Calculated properties

Formula; Space group; Case; Functional; Remark; Result
polar orthorhombic HfO₂ (space group 29) with cation-site Ba at 3.12% and compensating O vacancies on 1.56% of the O sublattice; -; epitaxially strained to the (001) plane of the polar phase at -2% biaxial strain, in its own lowest-energy orientation, single Hf₃₁BaO₆₃ SQS; HSE06 on r²SCAN+rVV10 geometries; not checked against measurements; "highest occupied energy level vs. that of the ferroelectric Pca2_1 film, aligned on the anions -0.08 eV; CBO with respect to the polar Pca21 film, aligned at the anions -0.10 eV"
the reaction Ru(EtCp)(dmpd)* → Ru(EtCp)* + dmpd* on Ru(0001) precovered with 7.5 O per nm²; -; 1.59 nm² cell, dmpd: 2,4-dimethylpentadienyl; optB88-vdW//rev-vdW-DF2; "the same calculation in rev-vdW-DF2 missed its lab check on clean surfaces' barriers; the path may rise further; only an estimate, as no saddle converged"; "forward barrier Ea,fwd, referenced to the adsorbed reactant 2.26 eV; transition-state energy relative to the gas-phase reactant 0.56 eV"
gas-phase electron–SiH₂BrI collision process yielding the SiH₂I⁺ fragment ion, a neutral Br atom and 2 free electrons; -; -; ωB97M-V//ωB97X-D3(BJ); not checked against measurements; Eth (thermochemical, 0 K) 11.41 eV
Rh(PF₃)₂/Rh(111) adsorption system; -; -; RPBE//rev-vdW-DF2; the same calculation in rev-vdW-DF2 missed its lab check; formation energy referenced to solid Rh and gas-phase HF, PH₃ and H₂ -3.12 eV
surface reaction CH₃CH₂CHC(ads) → CH₃CHCHC(ads) + H(ads) on ScSi(010) with mixed Sc/Si termination (c < a < b); -; -; rev-vdW-DF2; "not checked against measurements; the program warned about an electronic state"; reaction energy relative to isolated adsorbed species, without coadsorbate interactions -0.03 eV
CCHCHCHC* → CHCHCHC* + C* on Ir(111); -; -; optB88-vdW//rev-vdW-DF2; not checked against measurements; reaction energy relative to isolated adsorbed species, without coadsorbate interactions 0.71 eV
Si replacing Co at the Σ5 (310) symmetric tilt boundary about [001] in fluorite-structured CoSi₂; -; 1 antisite/0.89 nm²; RPBE; "not checked against measurements; the host has moments that may be an artifact; the fracture surfaces are metastable"; E_seg(free surface) − E_seg(interface) per antisite atom in the Rice-Wang model, with E_seg negative if bound and the surface site the one left by cleavage -0.71 eV
B–W pair (neutral atoms, isolated); -; spin treatment: unrestricted, state: lowest found; scalar-relativistic ωB97M-V; unlike r2SCAN's; Nα − Nβ at R = 1.2 Å 1
acetic acid adsorbed on hydroxylated bixbyite In2O3(111), with 3.4 bridging OH per nm²; -; undissociated, 0.56 molecules/nm²; r²SCAN+rVV10; at best metastable, as a reacted form is lower in r2SCAN+rVV10; "energy cost of deforming the surface to its adsorbed geometry 1.02 eV; E(adsorbate in adsorbed geometry) − E(relaxed free adsorbate) 2.19 eV; interaction energy between the distorted adsorbate and distorted surface -4.32 eV; E_ads,nl (nonlocal dispersion part of the adsorption energy) -0.37 eV"
Mo(110) (clean surface); -; "W atom (in Cl3W; bonded to 3 Cl, and to 3 Mo of the surface) of the adsorbed product of the step WCl4* → WCl3* + Cl* (earlier: WCl5 dissociates at its bond to Cl), surface concentration Γ = 0.89 nm⁻²"; r²SCAN ΔSCF on r²SCAN+rVV10 geometries; "not checked against measurements; the product may have lower forms; less sure for a transition metal in a compound"; "W 4f7/2 chemical shift from tungsten bonded to 6 F in the free WF₆ molecule, vacuum-referenced by adding the adsorbate-free surface's work function -10.04 eV; initial-state W 4f7/2 CLS vs W bonded to 6 F in WF₆(g), after adding Φ of the adsorbate-free surface -5.65 eV; screening contribution to the W 4f7/2 binding energy shift with respect to W bound to 6 F in gaseous WF₆, with the work function of the adsorbate-free surface added -4.39 eV"
polar orthorhombic (Pca21) Hf0.5Zr0.5O2 with Co on 6.25% of the cation sites and compensating vacancies on 3.12% of the O sites; -; stress-free, one quasi-random Hf15Zr15Co2O62 cell, uniform polarization reversal with the polar and spacer layers swapping roles; LDA; not checked against measurements; "transition-state energy for polarization switching, relative to the initial polar state 46.7 meV per formula unit; reaction energy of polarization switching, E_final − E_initial, without dopant rearrangement 37.3 meV per formula unit"
polar o-phase (Pca21) ZrO₂ (100) film with 6 layers of metal ions and vacuum on both sides; -; polarization along c, fluorine substituted for oxygen 2:1 on both surfaces, 1 O replaced per surface per 26 Å² cell; HSE06 on r²SCAN+rVV10 geometries; "not checked against measurements; the k-mesh can miss a band edge"; "average ionization potential of the two surfaces 9.09 eV; average electron affinity (EA) of the top and bottom surfaces 3.37 eV; computed electronic band gap (counting any surface states) 5.7 eV"
amorphous SiBCN with 8 at.% H (Si₂₈B₂₄N₅₄C₈H₁₀ model); -; reaction B-N + HF → B-F + H-N of one molecule with one B-N bond, at one 1.44 Å bond picked for a low transition state, with the attacked B bonded to 3 N, and the leaving N to 1 H, 1 B and 1 Si at angles of 116° and 118° to the bond, with the molecule beside it, before it reacts; r²SCAN+rVV10; the glass is a bond-switching model; "d(B–N) between the attacked and leaving atoms 1.44 Å; B–F distance (attacked atom to the molecule's F) 4.15 Å; F–H distance (F from the molecule, H the transferred atom) 0.97 Å; internuclear distance r from the migrating H to the leaving-group N 4.36 Å"
the bcc W(110) / 12.3 Si atoms per nm² / bcc W(110) junction; -; listed from the bottom up, close-packed rows parallel; r2SCAN; "this method missed its lab check; an idealized interface"; work of separation at the weakest cut 3.73 J/m²
monoclinic (P21/c) ZrO2 with Ba on 3.12% of the cation sites and compensating vacancies on 1.56% of the O sites; -; clamped to the polar phase's (001) plane at +3% biaxial strain, in its own lowest orientation, one quasi-random Zr31BaO63 cell; r2SCAN; not checked against measurements; "mean static dielectric constant at fixed strain 21.1; out-of-plane static dielectric constant at constant strain, long and twofold axes lying in the film plane 22.7; direction-averaged optical permittivity 4.81; lowest eigenvalue of the clamped static dielectric tensor 18.1; intermediate principal value of the clamped static dielectric tensor 22.4; largest principal low-frequency dielectric constant, clamped (fixed strain) 23.0"
the gas-phase dissociative electron attachment e⁻ + OsH4 → OsH3 + H⁻; -; -; CCSD(T)//ωB97X-D3(BJ); not checked against measurements; Eth (thermochemical, 0 K) 2.26 eV
an isolated pair of neutral F and Mn atoms; -; lowest electronic state found; scalar-relativistic r²SCAN; -; "energy separation of the two lowest-lying electronic configurations found at an internuclear distance of 0.15 Å 0.98 eV; energy separation of the two lowest-lying electronic configurations found at an internuclear distance of 0.2 Å 0.42 eV; energy separation of the two lowest-lying electronic configurations found at an internuclear distance of 0.4 Å 0.12 eV; energy separation of the two lowest-lying electronic configurations found at an internuclear distance of 0.45 Å 0.24 eV; energy separation of the two lowest-lying electronic configurations found at an internuclear distance of 0.5 Å 0.02 eV; energy separation of the two lowest-lying electronic configurations found at an internuclear distance of 0.6 Å 0.16 eV"
otherwise clean 2×1-reconstructed Si(001) with one Ge atom at the closest like top site that shares no bond with the site; -; "reaction GeH3* → GeH2* + H* (decomposition of an adsorbed fragment; the group's H moves to a surface Si atom that is three or more bonds from its site, and its Ge atom bonds to a surface Ge atom that is two bonds from its site) at the two atoms of one dimer (Si-GeH3 and Si-H), 2.36 nm² slab cell"; r²SCAN+rVV10; "not checked against measurements; a bare dimer is flat rather than buckled in some state"; "reaction energy, E(products) − E(reactants) -0.58 eV; reaction energy for forming the product at the most favourable site found -1.05 eV"
(2×1)-reconstructed Si(100) with each dimer capped by one OH and one H (OH groups all on the same side of the row); -; "reaction O-[C3H9Si]* + Ru(EtCp)2 → O-Ru(EtCp)* + [C3H9Si]EtCp (Ru(EtCp)2 = bis(ethylcyclopentadienyl)ruthenium) at a full inhibitor layer of (dimethylamino)trimethylsilane (bound by SiMe3(NMe2) + H* → SiC3H9* + C2H7N; 3.4 per nm²), surface cell area 1.18 nm², p = 10 Pa"; transition-state theory on rev-vdW-DF2//r²SCAN+rVV10; "not checked against measurements; from a constrained structure, not a true saddle; with estimated vibrations"; lg of the reactive collision probability at the surface at 250 °C -66.9
low-density amorphous structure of InGaZnO₄ at 4.75 grams per cubic centimetre; -; "O atom (bonded to 1 In and 1 Ga; to 2 In and 1 Ga without the defect; 1.73 Å from the defect) at interstitial H (charge -1; as a hydroxyl; nearest metals Zn at 2.5 Å, In at 2.7 Å, In at 2.7 Å, Ga at 2.9 Å and Ga at 3.6 Å)"; HSE06 on r²SCAN geometries; "such values missed their lab check; a learned potential made the glass; it may ionize in a larger cell; metals trap two of the electrons, and in HSE06 such forms are almost never as stable as charge +1"; oxygen-17 quadrupolar coupling C_Q -6.38 MHz
rhombohedral Sb₂Te₃; R-3m, #166; C interstitial defect (Cᵢ), chemical potentials referenced to the elemental phases; rev-vdW-DF2 with HSE06 band edges; "an unsure finite-size correction; a lower state may be missing; not checked against measurements"; "formation energy ΔEf with the Fermi level at the center of the bandgap 3.24 eV; ground-state defect charge for EF − EV = Eg/2 -2 e"
decomposition of adsorbed Mo(HF)NF to adsorbed MoNF and HF over the Mo/N-terminated (001) surface of β-Mo₂N; -; -; optB88-vdW//rev-vdW-DF2; "the same calculation in rev-vdW-DF2 missed its lab check; no saddle, as the path falls straight to the products"; top of the proposed energy profile, referenced to the adsorbed reactant 0.01 eV
single Al impurity in hydrogenated a-SiC with 42% H; -; q = +3 e, Fermi level in mid-gap, arithmetic mean over the global-minimum sites of the cells; PBEsol on r²SCAN geometries; "not checked against measurements; the glass is a bond-switching model; charge or spin leaves the guest in some cells"; "solution energy relative to bulk Al 5.17 eV; solution energy relative to a free Al atom 1.36 eV"
monoclinic (P21/c) ZrO₂ where La and Si occupy 6.25% and 3.12% of the cation sites and compensating vacancies occupy 1.56% of the O sites; -; stress-free, Zr₂₉La₂SiO₆₃ SQS supercell, one configuration; r²SCAN+rVV10; the monoclinic phase is strongly distorted; "CN_eff(La) 6.5; average length of bonds to La 2.375 Å; CN_eff(Zr) 6.4; average length of bonds to Zr 2.134 Å; CN_eff(Si) 4.0; average length of bonds to Si 1.663 Å"
polar orthorhombic (Pca2_1) HfO₂, Y on 6.25% of cation sites, Ce on 3.12% of cation sites, compensating O vacancies on 1.56% of O sites; -; σ = 0, Hf₂₉Y₂CeO₆₃ SQS (one configuration), homogeneous P reversal through Pbcm, O anions traversing the metal planes; LDA; not checked against measurements; "transition-state energy for polarization switching, relative to the initial polar state 161.5 meV per formula unit; reaction energy of polarization switching, E_final − E_initial, without dopant rearrangement 14.5 meV per formula unit; half of the polarisation reversal 2P_s along the c-axis 68.5 μC/cm2"
amorphous Al₂O₃ surface with an OH density of 7.2 nm⁻²; -; "tricarbonyl(trimethylenemethane)ruthenium adsorbed on a full inhibitor layer of acetic acid (bound by AcOH + OH* → C2H3O2* + H2O; 5.4 per nm²), lateral cell area: 1.11 nm²"; HSE06-D3(BJ)//r²SCAN+rVV10; "not checked against measurements; one patch of a glass that a learned potential made; the reference layer relaxed to a lower form; the slab has a lower form"; molecular adsorption energy (negative if bound) -0.51 eV
Al; Fm-3m; La on Al's site at the top of the slip by 1/6[11-2] on (111); r2SCAN; -; "dNN(La), site closest to fault plane 2.952 Å; nearest-neighbor distance of La far from the fault 2.973 Å; ΔV_rel at a site remote from the fault plane 26.8 Å³"
polar orthorhombic (Pca21) ZrO₂ with Ba on 3.12% of the cation sites and Ta on 6.25% of the cation sites; -; stress-free, Zr₂₉Ta₂BaO₆₄ SQS supercell, one configuration; HSE06; not checked against measurements; "a-axis lattice constant 5.288 Å; lattice parameter b 5.074 Å; c lattice parameter 5.103 Å"
gaseous ZnHPh; -; name: hydrido(phenyl)zinc; ωB97M-V//ωB97X-D3(BJ); not checked against measurements; "IP_vert 9.01 eV; IE_ad 8.74 eV"
oxidation by aqueous H₂O₂ of the Si–Si bond in silicon modeled as a Si(OH)₃–SiH₃ cluster; -; multistep oxidation pathway, [etchant] = 1 M, without additional explicit water; DLPNO-CCSD(T)/CBS//B3LYP-D4 plus ωB97M-V/SMD solvation; this method missed its lab check; "largest free energy barrier at 25 °C measured from the reactants or any preceding minimum 131.2 kJ mol⁻¹; log10(k_Eyring/s⁻¹) per bond at 25 °C with 1 mol/L etchant -10.2"
Si DB backed by three Si atoms near the Si(001)/HfO₂ interface; -; 0.7 Å into the Si from interface 2, the lower (001) face of Si against HfO2, total charge 0, reaction: Si• + HCl → Si-Cl + H; r²SCAN+rVV10; "one path at one site in one model; the released atom ends up bonded, not free; the products have a lower arrangement; not checked against measurements"; "barrier height for the reverse reaction 1.08 eV; reaction energy -1.04 eV"
gaseous MoCl4(OH); -; name: tetrachloro(hydroxo)molybdenum; ωB97M-V without VV10//ωB97X-D3(BJ); -; magnitude of the dipole moment 1.52 D